r2SCAN meta-GGA predicts that a (112)-oriented surface of hafnium copper germanide HfCuGe₂ (P4/nmm, No. 129) has an E_surf of 1.52 J/m².
r2SCAN meta-GGA predicts that the (101) surface of Nb2Mo (I4/mmm) has an E_surf of 2.84 J/m².
r2SCAN meta-GGA predicts that the (22-1) surface of Na2PtH2F8 (C2/m) has an E_surf of 0.30 J/m².
r²SCAN+rVV10 predicts that the (0001) surface of hexagonal K3Bi (P63/mmc) has an E_surf of 0.24 J/m².
r²SCAN+rVV10 gives a (001)-oriented surface of lead titanium oxide Pb₉TiO₁₁ (P4, No. 75) an E_surf of 0.20 J/m².
r2SCAN meta-GGA gives a (116)-oriented surface of praseodymium nickel germanide PrNi₂Ge₂ (I4/mmm, No. 139) (NSP calculation) an E_surf of 1.32 J/m².
r²SCAN+rVV10 predicts that the nickel(II) telluride (001) surface (P4/nmm, No. 129) has an E_surf of 0.31 J/m².
r2SCAN meta-GGA gives the orthorhombic cadmium orthostannate (111) surface an E_surf of 1.09 J/m².
r2SCAN meta-GGA predicts that a (103)-oriented surface of lanthanum nickel tin antimonide La₂Ni₄SnSb₃ (P-4m2, No. 115) (NSP calculation) has an E_surf of 1.00 J/m².
r2SCAN meta-GGA gives the AgAsO₃ (11-26) surface (R-3, No. 148) an E_surf of 0.53 J/m².
r²SCAN+D4 gives the Ge₃TeSe₂ (11-20) surface (P3m1, No. 156) an E_surf of 0.39 J/m².
r2SCAN meta-GGA predicts that a (130)-oriented surface of niobium gallium carbide Nb₆GaC₄ (Cmcm, No. 63) has an E_surf of 1.88 J/m².
r2SCAN meta-GGA gives a (01-13)-oriented surface of nickel copper silicide Ni₁₅CuSi₂₄ (P3m1, No. 156) (NSP calculation) an E_surf of 1.77 J/m².
r2SCAN meta-GGA predicts that the (100) surface of Hg4CdSe4S (Imm2) has an E_surf of 0.24 J/m².
r2SCAN meta-GGA gives a (11-1)-oriented surface of platinum iridium nitride PtIr₇N₁₆ (P1, No. 1) an E_surf of 0.98 J/m².
r²SCAN+rVV10 gives a (101)-oriented surface of thorium technetium germanide ThTcGe₂ (Pnma, No. 62) an E_surf of 1.42 J/m².
r2SCAN meta-GGA predicts that a (021)-oriented surface of hafnium zirconium nitride HfZr₃N (Pmn2₁, No. 31) has an E_surf of 1.94 J/m².
r²SCAN+rVV10 predicts that a (111)-oriented surface of neodymium gallium telluride NdGaTe₂ (Cmcm, No. 63) has an E_surf of 0.62 J/m².
DFT (PBEsol) predicts that the (211) surface of TiIrGe (Ima2) has an E_surf of 1.88 J/m².
r2SCAN meta-GGA predicts that the Ca₇Zn₂₄GeO₃₂ (1-10) surface (P1, No. 1) (remark: may be polar) has an E_surf of 0.85 J/m².
r²SCAN+rVV10 predicts that a (111)-oriented surface of CoPt₃ intermetallic (Pm-3m, No. 221) has an E_surf of 2.12 J/m².
r2SCAN meta-GGA predicts that the (110) surface of TaW3 (Immm) has an E_surf of 3.77 J/m².
r2SCAN meta-GGA gives the (001) surface of Gd4C2Cl5 (Immm) an E_surf of 0.21 J/m².
r2SCAN meta-GGA predicts that the Zn₁₆Ti₇SiO₃₂ (021) surface (C2/m, No. 12) has an E_surf of 1.12 J/m².
r2SCAN meta-GGA gives a (001)-oriented surface of sodium vanadium oxide NaV₃O₇ (Pmmn, No. 59) an E_surf of 0.23 J/m².
r²SCAN+rVV10 gives the D022-scandium trialuminide (112) surface (I4/mmm, No. 139) an E_surf of 1.35 J/m².
r2SCAN meta-GGA predicts that the Ca₃Mg₉Al₈Si₁₂O₄₈ (100) surface (C2, No. 5) (remark: perhaps lowered by a distortion) has an E_surf of 1.96 J/m².
r²SCAN+rVV10 gives the Ag₂CdGeTeSe₃ (010) surface (P1, No. 1) an E_surf of 0.40 J/m².
r2SCAN meta-GGA predicts that a (111)-oriented surface of Nb₃Mo intermetallic (Fm-3m, No. 225) has an E_surf of 2.72 J/m².
r2SCAN meta-GGA gives a (321)-oriented surface of molybdenum gallium germanide Mo₆GaGe (Pm-3, No. 200) an E_surf of 2.85 J/m².
r2SCAN meta-GGA predicts that a (01-12)-oriented surface of copper sulfide Cu₅S₄ (P3m1, No. 156) has an E_surf of 0.35 J/m².
r2SCAN meta-GGA predicts that a (13-3)-oriented surface of gallium aluminum selenide GaAlSe₃ (Cc, No. 9) has an E_surf of 0.50 J/m².